Simulation summary

1. m-hafnium oxide, In substituting for Hf paired with Nb substituting for Hf, charge +1, spin 1/2, about C1 symmetry, nucleus: In with 7 O at 2.09 to 2.34 Å, part of the defect, 2.21 Å from the atom with the most spin: DD-PBE0 on HSE06 geometries (remark: the isotropic part lacks core polarization) isotropic ¹¹⁵In hyperfine coupling a -68.4 MHz, axial ¹¹⁵In hyperfine coupling b (A∥ = a + 2b) -1.64 MHz
2. surface reaction SiH3CH3_ad → SiH2CH3_ad + H_ad on Si-terminated WSi2(112) (tetragonal phase) in the presence of 8.0 coadsorbed Cl per nm², 1.24 nm² cell: rev-vdW-DF2 (remark: this method missed its lab check on clean surfaces' barriers; the surface itself rearranges; the layer rearranges into a lower form than its reference; the layer has a lower arrangement that the search missed; counts from the reactant's rearranged layer; the top may be too high, as its layer is in a higher form than the reactant's; may include a further rebuilding of the surface) activation barrier from the adsorbed reactant 1.82 eV
3. CdS:In (wurtzite, P63mc) with In_Cd on 6.25% of the Cd sublattice, 1.2×10²¹ cm⁻³, periodic array of neutral dopants, at the undoped r2SCAN+rVV10 lattice, no spin-orbit coupling: HSE06 on r²SCAN geometries (remark: this method missed its lab check) optical effective mass along c (undoped host with as many electrons in rigid bands) 0.460 m_e, optical effective mass perpendicular to c (undoped host with as many electrons in rigid bands) 0.493 m_e
4. initially bare Mo(211), after adsorbing 2.1 S per nm², 0.97 nm² cell: RPBE//r²SCAN+rVV10 (remark: r2SCAN+rVV10 missed its lab check on level shifts; r2SCAN+rVV10's magnetism here may be an artefact) work function 4.09 eV, change in work function from the unmodified surface 0.16 eV
5. Nb-substituted beta-Ga2O3 (C2/m, Ga-site fraction 1.67%, dopant concentration 6.3×10²⁰ cm⁻³), periodic array of neutral dopants, site beside 6 O, at the undoped r2SCAN lattice, site symmetry m, no spin-orbit coupling: LAK on r²SCAN geometries (remark: not checked against measurements; dopant states pin the Fermi level, so the carrier count is an estimate) dopant scattering potential for electrons (rms matrix element times cell volume, between states 0.56 Å⁻¹ apart and 0.92 eV from the band edge) 14 eV Å³
6. zinc-blende SiGe, Re substituting for Si, an ordered alloy, in its lowest form at each charge: HSE (remark: not checked against measurements) transition level above valence band (0/-1) 0.44 eV, pressure coefficient of the transition level's height above the valence band (0/-1) -3 meV/GPa, pressure coefficient of the transition level's depth below the conduction band (0/-1) -14 meV/GPa
7. solid Ti(C15H39N4Si3)(Me) (C15H39N4Si3 has SMILES C[Si](C)(C)[N-]CCN(CC[N-][Si](C)(C)C)CC[N-][Si](C)(C)C), molecular crystal, space group Pbca, 8 formula units per primitive cell, hypothetical packing copied from the Zr analogue: rev-vdW-DF2 (remark: this method missed its lab check on differences between like compounds; this functional's sublimation energies depend on the pseudopotentials) static sublimation energy (no vibrations) 122.1 kJ/mol, sublimation enthalpy at 298 K (estimated as the static energy minus 2RT) 117.1 kJ/mol, energy to separate the crystal into unrelaxed molecules 127.7 kJ/mol, energy change of a free molecule on relaxing from its shape in the crystal -5.7 kJ/mol
8. amorphous In-Ga-Zn oxide (In:Ga:Zn = 10:1:1), In atom (bonded to 6 O; 3.37 Å from the defect) at two interstitial H from a split H2 (charge 0; as one H on metal and a hydroxyl; the metals nearest to either H are In at 1.9 Å, In at 2.0 Å, In at 2.5 Å, In at 2.6 Å and In at 2.7 Å): r²SCAN (remark: such values missed their lab check, which had only other elements; a learned potential made the glass) quadrupole coupling C_Q of ¹¹⁵In -87 MHz, field-gradient asymmetry η 0.88
9. sulfur adatom on rhenium (0001): transition-state theory on r²SCAN+rVV10 (remark: this method missed its lab check on barriers) rate per path of hopping in the easiest direction (25 °C) 10000 s⁻¹, rate per path of hopping in the easiest direction (100 °C) 590000 s⁻¹, rate per path of hopping in the easiest direction (250 °C) 6e+07 s⁻¹, rate per path of hopping in the easiest direction (400 °C) 7.8e+08 s⁻¹
10. diamond cubic silicon, Au on a lattice site paired with the O interstitial, net spin 0 μB at charge +1 and 1 μB at charge 0: r²SCAN (remark: such values missed their lab check) relaxation energy (charge +1, from the geometry of charge 0) 0.06 eV, Huang Rhys factor (charge +1, from the geometry of charge 0) 3.4, effective phonon energy (charge +1, along the +1/0 configuration coordinate) 19 meV, relaxation energy (charge 0, from the geometry of charge +1) 0.07 eV, Huang Rhys factor (charge 0, from the geometry of charge +1) 3.6, effective phonon energy (charge 0, along the +1/0 configuration coordinate) 20 meV
11. the aqueous half-reaction [Cu(C6H12NO4)(H2O)2]⁺ + e⁻ ⇌ [Cu(C6H12NO4)(H2O)] + H2O, ligand, in any protonation state: bicinate: PBE0-D3(BJ)/SMD//B3LYP-D4 with no outer waters and a literature proton hydration energy (remark: the same calculation in ωB97M-V/SMD missed its lab check; the method's mean absolute error on like measurements is 0.38 V) standard reduction potential vs SHE -0.15 V
12. diffusion of the interstitial O along the coincidence interface of NiAl(110) with N-terminated wurtzite AlN(000-1), matched at 8:11 surface cells, rotated by 12.4°, AlN strained by 3.7% and -2.7%: RPBE (remark: the same calculation in r2SCAN missed its lab check; an idealized interface; some host atoms leave their sites in the lowest form) segregation energy from the same defect in bulk NiAl (negative if bound) -2.79 eV
13. 3-layer stack of α-In2Se3 (fourfold side down) in AbBcA CaAbC BcCaB stacking, sites lettered from the bottom, anions in capitals: r²SCAN+rVV10 lattice constant (fixed at the lone layer's) 4.028 Å
14. TiO2 in the rutile structure with 4 P in place of Ti and 1 vacant Ti site for every 12 formula units, lowest arrangement found, stress-free, space group C2, the ideal rutile cell's axes a ≤ b: PBEsol on r²SCAN+rVV10 geometries (remark: this method missed its lab check; the rutile cell is partly reconstructed) optical permittivity along a 4.85, optical permittivity along b 5.04, optical permittivity along c 4.79
15. a single Bi adatom at a close-packed step of Cu(100): transition-state theory on PBEsol with r²SCAN+rVV10's prefactor (remark: the same calculation in r2SCAN+rVV10 missed its lab check on barriers; the prefactor is assumed, and may be tenfold off) rate per path of descending the step by exchange (25 °C) 120 s⁻¹, rate per path of descending the step by exchange (100 °C) 13000 s⁻¹, rate per path of descending the step by exchange (250 °C) 2.8e+06 s⁻¹, rate per path of descending the step by exchange (400 °C) 5.4e+07 s⁻¹
16. aqueous cleavage of the Si-O bond of SiF3-OAl(OH)3⁻ (a cluster model of a silicate of Al) by water (helped by H3PO4), 3 further explicit waters, etchant at 1 mol/L, associative path: ωB97M-V/SMD//B3LYP-D4 (remark: this method missed its lab check; the vibrations don't confirm a saddle; includes the metal's uptake of water; the metal may hold too few waters; forms with a further bridge, which can be much lower, were left out) Gibbs energy of the fifth transition state relative to the separated reactants (Si-O breaks, 25 °C) 32.4 kJ/mol